Simulation summary

rVV10 predicts that C12H12S4 in P21/c (at 2 GPa) (remark: doubtful: the cell isn't fully relaxed) has a hole mass (harmonic mean over directions) of 0.761 m_e. DFT-r2SCAN gives CuAlTe2 in Ama2, No. 40 (remark: doubtful: the gap is so narrow that the bands may be inverted) a hole mass (harmonic mean over directions) of 0.297 m_e. DFT-r2SCAN predicts that ordered Ga0.2Al0.8As0.8Sb0.2 in Imm2, No. 44 (-0.75% (001) biaxial strain) (remark: doubtful) has a hole mass (harmonic mean over directions) of 0.249 m_e. DFT-r2SCAN predicts that CsRb2CdF5 in Immm, No. 71 (-2.25% (100) biaxial strain) (remark: doubtful) has a hole mass (harmonic mean over directions) of 1.942 m_e. DFT-PBEsol gives Sr4Si3O10 in I4/mmm a hole mass (harmonic mean over directions) of 1.105 m_e. DFT-PBEsol gives Ta3V3N10 in Amm2 (+0.5% biaxial strain in the (001) plane) a hole mass (harmonic mean over directions) of 0.397 m_e, an energy relative to the unstrained cell of 0.547 meV/atom and a mean in-plane stress, positive in tension of 1.695 GPa. r²SCAN+rVV10 gives ordered W0.25Mo0.75S1.5Se0.5 in Imm2, No. 44 (0.5 GPa) a hole mass (harmonic mean over directions) of 0.754 m_e. r²SCAN+D3(BJ) predicts that CO2 in P42/mnm, No. 136 (1 GPa) (remark: doubtful: two programs disagree under rVV10) has a hole mass (harmonic mean over directions) of 2.725 m_e.